* Mo (space group Im-3m), freestanding (100) thin film (t = 0.63 nm), 4-layer slab: PBEsol on rescaled r2SCAN geometries (remark: this method missed its lab check on elements' work functions) Φ 3.94 eV